DFT results

Formula & Space group & Case & Theory & Remark & Substitution energy [eV] \\
\hline
indium gallium aluminum nitride (InGaAlN$_{3}$) & P6$_{3}$mc, No. 186 & Pb$_\text{In}$, 1 out of 8 & hybrid DFT (HSE06) & doubtful: it includes the strain energy of another functional's geometry & 3.0 \\
Ta$_{3}$GeN & Cmcm, No. 63 & As$_\text{Ge}$, 1 out of 6 & DFT (PBEsol) & - & 0.1 \\